DFT results

rVV10 predicts that Mo3VSe8 (Pmm2) has a DOS within ~0.4 eV of E_F of 0.385 states/eV per atom.

PBEsol gives Pb incorporated on the Ag sublattice in SnMnAg₂S₄ (I-42m, #121) (1 in 8) a DOS within ~0.4 eV of E_F of 0.163 states/eV per atom, a spin polarization around the Fermi energy of -36.27 %, a total spin moment m_s of the cell of 19.02 μB and a largest local magnetic moment (spin contribution) of 3.937 μB.

rVV10 gives U₂SbN₂ (I4/mmm, #139) a DOS within ~0.4 eV of E_F of 1.415 states/eV per atom, a spin polarization around the Fermi energy of 88.75 % and a largest local magnetic moment (spin contribution) of 1.257 μB.

PBEsol predicts that W₂Hf₂C₃Si (P6₃/mmc, #194) has a DOS within ~0.4 eV of E_F of 0.351 states/eV per atom.

rev-vdW-DF2 gives Cu substituting for Ag (site 1 of 2) in Pt5Ag3 (C2/m) (1 in 9) a DOS within ~0.4 eV of E_F of 0.946 states/eV per atom.

HSE06 gives Pb incorporated on the Ti sublattice in H-phase AlTi₂C (1 in 16) a DOS within ~0.4 eV of E_F of 0.273 states/eV per atom.

PBEsol gives neutral antisite Ga on the La sublattice in Ga₃Au₄La₂Sb (P-4m2, #115) (30-atom cell) (remark: doubtful: this method may have relaxed the cell to another structure than the given one) a DOS within ~0.4 eV of E_F of 0.493 states/eV per atom.

GFN1-xTB (tight binding) predicts that 4H-niobium diselenide has a DOS within ~0.4 eV of E_F of 1.056 states/eV per atom.

r²SCAN gives Sn incorporated on the Ta sublattice in MoTa₂Ti (Immm, #71) (1 in 18) (remark: doubtful: the average over energy may be far from the value at the Fermi level itself, and can even change the other way) a DOS within ~0.4 eV of E_F of 1.018 states/eV per atom.

r²SCAN predicts that VKF₂Cl₂ (P4/mmm, #123) has a DOS within ~0.4 eV of E_F of 0.318 states/eV per atom, a spin polarization around the Fermi energy of 100 % and a largest local magnetic moment (spin contribution) of 1.809 μB.

r²SCAN+SOC gives Bi incorporated on the Sb sublattice in NiLaSb (P6₃/mmc, #194) (1 in 8) a DOS within ~0.4 eV of E_F of 0.511 states/eV per atom.

r²SCAN predicts that a neutral O vacancy defect (site 4 of 6) in ZrSc₃O₆ (P2₁/m, #11) (40-atom cell) has a DOS within ~0.4 eV of E_F of 0.104 states/eV per atom.

HSEsol predicts that a neutral Pb vacancy in La5Pb3S (P63/mcm) (36-atom cell) has a DOS within ~0.4 eV of E_F of 0.637 states/eV per atom.

PBEsol gives W substituting for Au in Au (Fm-3m) (1 in 27) a DOS within ~0.4 eV of E_F of 0.507 states/eV per atom.

PBEsol predicts that Sb substituting for Bi in ZrPd6Bi (P4/mmm) (1 in 4) has a DOS within ~0.4 eV of E_F of 0.417 states/eV per atom.

r²SCAN gives Be incorporated on the Si sublattice in CrB-type scandium monosilicide (Cmcm, #63) (5% Be) a DOS within ~0.4 eV of E_F of 0.502 states/eV per atom.

LAK gives NbTaHf₂C₄ (I4/mmm, #139) a DOS within ~0.4 eV of E_F of 0.250 states/eV per atom.

optB86b-vdW gives Ti₃S (Cmcm, #63) a DOS within ~0.4 eV of E_F of 0.844 states/eV per atom.

BEEF-vdW gives Al substituting for Ga in Ni2GaGeO6 (R3) (1 in 4) a DOS within ~0.4 eV of E_F of 0.235 states/eV per atom, a spin polarization around the Fermi energy of 94.85 %, a total spin moment m_s of the cell of 12 μB and a largest local magnetic moment (spin contribution) of 1.221 μB.

r²SCAN+D3(BJ)+SOC predicts that Al₇ZnBa₂ (P-4m2, #115) has a DOS within ~0.4 eV of E_F of 0.275 states/eV per atom.

PBEsol gives neutral interstitial H in Ni₄Pt (I4/m, #87) (30-atom cell) a DOS within ~0.4 eV of E_F of 1.446 states/eV per atom, a spin polarization around the Fermi energy of -52.12 %, a total spin moment m_s of the cell of 16.5 μB and a largest local magnetic moment (spin contribution) of 0.659 μB.

rMS-RPBEl predicts that Ag₁₅Pd (P-6m2, #187) has a DOS within ~0.4 eV of E_F of 0.312 states/eV per atom.

r²SCAN gives WHf₂Si₃C₆ (P3m1, #156) a DOS within ~0.4 eV of E_F of 0.187 states/eV per atom.

LDA predicts that Al₄NiPt₂Ru (I4/mmm, #139) has a DOS within ~0.4 eV of E_F of 0.339 states/eV per atom.

HSE12s predicts that MgRh2Zn3Si2 (P3m1) has a DOS within ~0.4 eV of E_F of 0.169 states/eV per atom.

r²SCAN+D3(BJ)-ATM gives Nb₁₀Ti (C2/m, #12) a DOS within ~0.4 eV of E_F of 1.401 states/eV per atom.

HSE06+D3(BJ) gives a neutral Se vacancy defect (site 7 of 9) in Pt₅SSe₉ (P3m1, #156) (45-atom cell) a DOS within ~0.4 eV of E_F of 0.179 states/eV per atom.

r²SCAN+D3(BJ) gives a neutral vanadium vacancy defect in VMoS₂Se₂ (P-6m2, #187) (24-atom cell) a DOS within ~0.4 eV of E_F of 0.281 states/eV per atom, a spin polarization around the Fermi energy of 24.84 %, a total spin moment m_s of the cell of 1.109 μB and a largest local magnetic moment (spin contribution) of 0.736 μB.

HSE06 predicts that Tl incorporated on the In sublattice (site 1 of 5) in SnIn₁₂Ca₃ (P4/mmm, #123) (1 in 24) has a DOS within ~0.4 eV of E_F of 0.423 states/eV per atom.

PBEsol gives Zn incorporated on the Au sublattice in SnAu₂Ca₅ (Fmmm, #69) (1 in 8) a DOS within ~0.4 eV of E_F of 0.686 states/eV per atom.

r²SCAN predicts that Pt₁₅CuBa₈ (R-3m, #166) has a DOS within ~0.4 eV of E_F of 0.427 states/eV per atom.

OFR2 gives InZn₁₁Ru₂ (Pmma, #51) (middle pair) a DOS within ~0.4 eV of E_F of 0.378 states/eV per atom.